First-principles data

ilmenite-type TiSnO3 [R-3, rhombohedral] by r²SCAN -> V/N 16.1 Å³/atom
(H3O)CdCl2F [P-3m1, trigonal] by r²SCAN+rVV10 -> V/N 13.9 Å³/atom